Calculated properties

According to ωB97X-D3(BJ), gaseous As(NEt2)2(OH) (name: bis(diethylamino)(hydroxy)arsine) has a shortest As-N distance (center to ligand) of 1.823 Å, a longest As-N distance (center to ligand) of 1.857 Å, a As-O distance of 1.796 Å, a N-As-N angle of 96 degrees, a smallest N-As-O angle of 94 degrees and a largest N-As-O angle of 104 degrees.